compound; space group; theory; average DOS within approximately ±0.2 eV of the Fermi level [states/eV per atom]
Hf3WC4; Pm-3m; WC; 0.302